Simulation summary

* PdNiMnO$_{6}$ [P312, trigonal]: MGGAC magnetic moment 0.33 Bohr magnetons per atom